DFT results

Within r²SCAN, an O atom (bonded to 3 In and 1 Zn; 3.08 Å from the defect) at interstitial H (charge -1; as H on metal; nearest metals In at 1.8 Å, In at 2.0 Å, Ga at 3.0 Å, Ga at 3.0 Å and In at 3.1 Å) in InGaZnO4 in the amorphous state (remark: such values missed their lab check; a learned potential made the glass; usually not the lowest form at this charge; includes a lasting rearrangement of the glass) is found to have a ¹⁷O quadrupole coupling constant (C_Q) of -1.84 MHz and an electric-field-gradient (EFG) asymmetry η of 0.55.